## parallel-stacked bilayer MoS2 along the AbA BcB → AbA CaC sliding path, under a vertical pressure of 2 GPa, sites lettered from the bottom, anions in capitals
rev-vdW-DF2 results
remark: not checked against measurements; this method probably binds layers somewhat too strongly
sliding energy barrier: 28.26 meV per unit cell
interlayer slip barrier per unit interface area: 3.262 meV/Å^2

## parallel BN bilayer along the Ab Bc → Ab Ca sliding path, under a vertical pressure of 4 GPa, sites lettered from the bottom, anions in capitals
rev-vdW-DF2 results
remark: not checked against measurements; this method probably binds layers somewhat too strongly
sliding energy barrier: 8.98 meV per unit cell
interlayer slip barrier per unit interface area: 1.648 meV/Å^2